formula	space group	theory	remark	E_form [eV atom⁻¹]
CuHf₂Zr₃	P4/mmm	PET-OMat-S (machine-learned potential)	-	0.0
HfN₂Sc₂	R3̄m	PET-MAD-S 1.6 (machine-learned potential)	-	-1.7
Ag₆IrSc	Fm3̄m	r2SCAN+SOC	-	0.1
BeCd₃S₂Se₂	R3m	r2SCAN+D3(BJ)-ATM	-	-0.8
ordered CaGe₀.₅Si₀.₅N₂	I4̄	DFT (PBEsol)	-	-1.1
Mg₃Ni₄Pd₂Sb₃	Imm2	optB86b-vdW	-	-0.3
ordered Al₁.₅Ga₀.₅S₂Te	Cm	DFT (PBEsol)	-	-0.8
Rh3CoGa2	P-3m1	HSE06 hybrid DFT	-	-0.8
Ga5NPAs3	Cm	PET-OMat-S (machine-learned potential)	-	-0.3
NaAlPoTe	Ima2	vdW-DF-C09	-	-0.6
ordered In₀.₅Ga₀.₂₅Al₀.₂₅Sb	I4̄2m	r2SCAN+rVV10+SOC	doubtful: it includes the strain energy of another functional's geometry	-0.2
I₆RbV	C2/m	PET-OMat-S (machine-learned potential)	-	-0.7
Mg₂SrZn₂	C2/m	MACE-MPA-0 (machine-learned potential)	-	-0.1
Ag₂IrTi	P4/mmm	SCAN	-	-0.1
AgLaY	Cmcm	DFT (PBEsol)	-	-0.2
BiO₄Tl	Cmmm	HSE06 hybrid DFT	doubtful: the cells may differ in a second way, such as a distortion that only some of them made, so their differences needn't come from the stated change	-0.6
AsAuCs₂	Cmcm	PET-OMAD-S+D3(BJ) (machine-learned potential)	doubtful: it relaxed to a cell whose proportions differ from the given one's by over 8%	-0.5
In₂Ni₃Sn	R32	DFT-LDA	doubtful: it includes the strain energy of another functional's geometry	-0.2
ordered Cd₀.₂Zn₀.₈S₀.₈Se₀.₂	I4̄m2	SCAN+rVV10	-	-0.9
ordered ZnSn₀.₅Si₀.₅As₂	I4̄2m	PET-OMAD-S (machine-learned potential)	-	-0.1
AlO₄Pt	Cmmm	WC	-	-1.6
ordered CsNa₁.₅Li₀.₅As₀.₅P₀.₅	Pm	r2SCAN meta-GGA	-	-0.5
ordered Sc₀.₂₅In₀.₂₅Al₀.₅N	P4̄m2	vdW-DF-cx	-	-1.3
Ag₈Cr	I4/mmm	DFT (PBEsol)	-	0.1